{"compound": "Hf₂Pt₂Sr", "space_group": "I4/mmm, tetragonal", "method": "DFT-r2SCAN", "real part of the dielectric function at 633 nm": -0.35, "imaginary permittivity ε″ at 633 nm": 10}
{"compound": "BeTe₂Zn", "space_group": "Pmc2₁, orthorhombic", "method": "r2SCAN+rVV10", "electric field gradient Vzz at Zn [×10²¹ V/m²]": -0.74, "ηQ(Zn)": 0.01, "magnitude of the Zn quadrupole coupling constant [MHz]": 2.18, "highest nuclear quadrupole resonance frequency of zinc [MHz]": 0.654, "electric field gradient Vzz at Be [×10²¹ V/m²]": 0.041, "ηQ(Be)": 0.76}
{"compound": "Ni7Ga2Ge2", "space_group": "P-6m2", "method": "DFT-r2SCAN", "E_form [eV/atom]": -0.3}
{"compound": "V2Fe3Al", "space_group": "P4/mmm", "method": "DFT-r2SCAN", "atomic volume [A^3/atom]": 12}
{"compound": "C₂Sc₃Se₂Ti", "space_group": "P3m1, trigonal", "method": "DFT-r2SCAN", "ρλ along the worst axis [×10⁻¹⁶ Ω m²]": 366}
{"compound": "copper bismuth oxide", "space_group": "I4cm, tetragonal", "method": "DFT-r2SCAN", "ΔE_hull [meV atom⁻¹]": 88, "cohesive energy per atom [eV/atom]": 3.91, "mass density [g/cc]": 8.35, "ΔEf with SOC [eV/atom]": -0.962, "experimental value": "Bi2CuO4 (kusachiite, P4/ncc): density 8.64 g/cm³ (X-ray density)"}
{"compound": "C₁₆H₁₇NO₃S", "space_group": "P1̄, triclinic", "method": "r2SCAN+rVV10", "valence-band hole effective mass at an angle of 2° to a [m₀]": 11}
{"compound": "Rb2NaCrO4", "space_group": "P21", "method": "r2SCAN+U", "minimum chromium–oxygen bond distance d_min [Å]": 1.69, "minimum sodium–oxygen bond distance d_min [Å]": 2.27, "minimum rubidium–oxygen bond distance d_min [Å]": 2.82}
{"compound": "NiCmO₃", "space_group": "Pnma, orthorhombic", "method": "DFT-HSE06", "calculated energy gap [eV]": 0.0}
{"compound": "CaInNi₄", "space_group": "F4̄3m, cubic", "method": "DFT-r2SCAN", "shortest Ni–Ni distance [Å]": 2.45, "minimum nickel–indium bond distance d_min [Å]": 2.89, "minimum calcium–nickel bond distance d_min [Å]": 2.90}
{"compound": "F₆NaTiTl₂", "space_group": "I4/mmm, tetragonal", "method": "DFT-HSE06", "calculated min. direct gap [eV]": 2.66, "calculated energy gap including spin-orbit interaction [eV]": 2.37}
{"compound": "In₂IrMgO₆", "space_group": "R3, rhombohedral", "method": "r2SCAN shifted to the HSE06 gap", "zero-frequency electronic refractive index": 2.39, "electronic dielectric constant": 5.74, "refractive index at a wavelength of 589 nm": 2.00, "double refraction at long wavelengths": 0.415, "birefringence Δn at 589 nm": 0.918, "photon energy at which the direct absorption coefficient reaches 1 μm⁻¹ [eV]": 1.65}
{"compound": "Cd₂GaKO₄", "space_group": "I4̄2m, tetragonal", "method": "DFT-r2SCAN", "3p orbital population per K atom (occupied states)": 6.0, "normalized first moment of the occupied K 3p projected density of states about the VBM [eV]": -11.57, "4d orbital population per Cd atom (occupied states)": 9.9, "normalized first moment of the occupied Cd 4d projected density of states about the VBM [eV]": -6.58, "4s orbital population per Ga atom (occupied states)": 0.5, "normalized first moment of the occupied Ga 4s projected density of states about the VBM [eV]": -4.73}
{"compound": "GaNiSr₂Zn₆", "space_group": "R3̄m, rhombohedral", "method": "DFT-r2SCAN", "unscreened Drude plasma energy [eV]": 3.09, "lowest unscreened intraband plasma energy over electric-field directions [eV]": 2.92, "lowest bulk plasmon energy [eV]": 11.44, "plasmonic FOM (−Re ε/Im ε) at 633 nm": 0.19, "solar-weighted absorptance of an optically thick sample [%]": 38, "luminous transmittance of a 10 nm thick film [%]": 24}
{"compound": "GeMnO₅Y", "space_group": "P1̄, triclinic", "method": "r2SCAN+U", "4p orbital population per Ge atom (occupied states)": 1.0, "normalized first moment of the occupied Ge 4p projected density of states about the VBM [eV]": -5.07, "2p orbital population per O atom (occupied states)": 5.0, "normalized first moment of the occupied O 2p projected density of states about the VBM [eV]": -3.34}
{"compound": "Bi₄Sn₃", "space_group": "P4̄3m, cubic", "method": "r2SCAN+rVV10", "mean Bader basin volume V_Bader of Sn [Å^3]": 34.1, "mean Bader basin volume V_Bader of Bi [Å^3]": 39.4}